Simulation summary

tetragonal Fe<sub>3</sub>Ni<sub>4</sub>W in I4/mmm, tetragonal, external pressure of 8 GPa
functional: PBEsol
lattice constant a: 3.456 angstrom
c: 14.42 angstrom
D<sub>calc</sub>: 11.30 g/cc
average nearest-neighbour interatomic distance: 2.444 angstrom
shortest W–neighbor distance in the first coordination shell: 2.444 angstrom
maximum distance from W to its first-shell neighbors: 2.528 angstrom

CaIn2Bi2 in P63/mmc
functional: r2SCAN
lattice constant a: 4.606 angstrom
c: 18.71 angstrom
D<sub>calc</sub>: 6.641 g/cc
average nearest-neighbour interatomic distance: 2.973 angstrom